[anisotropic Eliashberg theory in PBEsol] Ti₂AsTe₂ (#166): critical temperature within the anisotropic Migdal–Eliashberg formalism = 0.0 K